Simulation summary

Compound  Symmetry  Case  Functional  Remark  Fe–O stretching force constant for the 4 nearest O neighbors [eV/Å²]  Fe–O stretching force constant for the 5th to 6th nearest O atoms [eV/Å²]  Fe–Al stretching force constant for the 2 nearest Al neighbors [eV/Å²]
α-aluminum(III) oxide  R-3c, #167  interstitial Fe (Fe_i), +3 charge state with 1 unpaired e⁻  PBEsol  sensitive to a small gap between the defect's levels  10.8  10.9  9.9